DFT results

Task: estimate the PET-OMat-S+D3(BJ) (machine-learned potential) result for Hf substituting for Bi in tetradymite-type Bi2Te2Se (space group R-3m) (1 in 14).
Answer: substitution energy E_sub -1.47 eV

Task: estimate the r2SCAN meta-GGA result for Cu_Ag in LaPd4Ag2 (space group I4/mmm) (1 in 8).
Answer: substitution energy E_sub 0.08 eV

Q: What does rVV10 give for S_Te (3-fold site) in tellurobismuthite (dibismuth tritelluride) (1 in 21)?
A: The substitution energy E_sub is -0.22 eV.

Task: estimate the r2SCAN+SOC result for Li_Al (site 4 of 4) in Mo3Al8 (space group C2/m) (1 in 24).
Answer: substitution energy E_sub 1.14 eV

Q: What does PET-OMat-S+D3(BJ) (machine-learned potential) give for As_S (site 1 of 3) in monoclinic digallium trisulfide (space group Cc) (1 in 24)?
A: The substitution energy E_sub is 2.00 eV.

Task: estimate the PET-OMAD-S (machine-learned potential) result for As substituting for Te in Au3NbTe4 (space group P-43m) (1 in 16).
Answer: substitution energy E_sub 0.37 eV

Q: What does DFT (PBEsol) give for Ta_Sc (site 2 of 2) in Y3ScO6 (space group R-3) (1 in 4)?
A: The substitution energy E_sub is 4.91 eV.

Q: What does r2SCAN meta-GGA give for Ba_Y in tetragonal yttrium dicarbide (space group I4/mmm) (1 in 8)?
A: The substitution energy E_sub is 2.30 eV.

Q: What does r2SCAN meta-GGA give for Zn substituting for Rh in MgFeRhPt (space group F-43m) (1 in 8)?
A: The substitution energy E_sub is 0.96 eV.

Q: What does r2SCAN+D3(BJ) give for Cl_Se in cinnabar-type mercury(II) selenide (1 in 12)?
A: The substitution energy E_sub is 0.06 eV.

Q: What does DFT (PBEsol) give for Rh_Ga in B2 CoGa (1 in 16)?
A: The substitution energy E_sub is 1.16 eV.

Task: estimate the DFT (PBEsol) result for Na_Sn in chalcopyrite zinc tin diphosphide (space group I-42d) (1 in 8).
Answer: substitution energy E_sub 1.62 eV

Task: estimate the r2SCAN meta-GGA result for Ca_Y in YAg2Si2 (space group I4/mmm) (1 in 5).
Answer: substitution energy E_sub 0.55 eV

Q: What does PET-OMat-S (machine-learned potential) give for Nb_Zr (site 2 of 2) in ordered Hf0.25Zr0.75O2 (space group I-42m) (1 in 12)?
A: The substitution energy E_sub is 2.81 eV.

Task: estimate the r2SCAN meta-GGA result for Ag_Zn (site 2 of 3) in wadsleyite-type zinc orthosilicate (1 in 8).
Answer: substitution energy E_sub 3.88 eV

Q: What does PET-OMat-S (machine-learned potential) give for Nb_Pt in Cu3Au-type PtNi3 (1 in 8)?
A: The substitution energy E_sub is -0.48 eV.